First-principles data

Calculations on the (11-20) facet of ordered Na$_{0.5}$Li$_{0.5}$BeAs (space group P-3m1, No. 164) (7.6 Å thick film) with sX-LDA yield a calculated smallest direct gap of 1.814 eV.